DFT results

## TiV3C2 [P3m1, #156]
SevenNet-0 (machine-learned potential) results
wavenumber of the lowest-lying optical phonon at the Brillouin zone centre (negative if imaginary): 81.84 cm-1

## TiPtNiZn [I-4m2, #119], -0.75% strain applied along the [100] axis
HSE06 results
wavenumber of the lowest-lying optical phonon at the Brillouin zone centre (negative if imaginary): 139.3 cm-1

## Ti3MnFe2 [P4/mmm, #123], under an applied pressure of 8 GPa
r²SCAN results
wavenumber of the lowest-lying optical phonon at the Brillouin zone centre (negative if imaginary): 133.2 cm-1

## GaInAsBi [P3m1], on the lattice of GaInAsSb
GGA-PBEsol results
wavenumber of the lowest-lying optical phonon at the Brillouin zone centre (negative if imaginary): 13.96 cm-1